Computed values

According to r2SCAN, NiPdRhS4 (Imma) has a K0 of 124 GPa.
At the r2SCAN level, MgAu5Ga (P4/mmm) shows a K0 of 121 GPa.
At the r2SCAN level, NdMg5Ni (Cmcm) shows a K0 of 49 GPa.
At the r2SCAN level, Pd2Au2Zn3 (C2/m) shows a K0 of 133 GPa.
According to r2SCAN+rVV10, La4Sb2PSe (P2/m) has a K0 of 66 GPa.
At the r2SCAN+rVV10 level, Ba2(H2PO3)2(C2O4) (C2/c) shows a K0 of 53 GPa.
At the r2SCAN level, hexagonal yttrium indium oxide (P6_3cm) shows a K0 of 158 GPa.
According to r2SCAN, Y3As2Se (P-3m1) has a K0 of 81 GPa.